Task: estimate the r2SCAN result for the tetragonal intermetallic SrLa<sub>2</sub>Ag (110) surface (P4mm) (10.6 Å film).
Answer: mean nearest-neighbor separation 3.246 Å, separation of the film's two opposite outermost atomic planes 8.537 Å and shortest nearest-neighbor distance 3.089 Å

Task: estimate the PBEsol result for monoclinic TeSe<sub>5</sub> (C2).
Answer: length of lattice vector a 12.62 Å, length of lattice vector b 4.054 Å, cell parameter along the c axis 7.077 Å, ρ 5.748 g cm⁻³, mean nearest-neighbor separation 2.488 Å and β (conventional cell) 123.5 °

Q: What does r2SCAN+D3(BJ) give for the hexagonal intermetallic Zr<sub>2</sub>Ga (10-10) surface (P6<sub>3</sub>/mmc) (4.2 Å film)?
A: The electron work function is 3.65 eV.

Q: What does PBEsol give for a neutral Cu-on-Al antisite defect (next to 4 Al, 6 Cu and 2 Zr) in monoclinic intermetallic ZrCu<sub>7</sub>Al<sub>5</sub> (C2) (26-atom cell, from the pure elements)?
A: The formation energy is 0.71 eV.